DFT results

Q: What does a switching path (energies and Berry phases in r²SCAN) give for Ba$_3$SrTi$_4$O$_{12}$ (I4mm)?
A: The ideal switching field is 2.1 MV/cm.

Q: What does a switching path (energies and Berry phases in r²SCAN) give for SrCa3Hf4O12 (Pm)?
A: The ideal switching field is 477.4 MV/cm.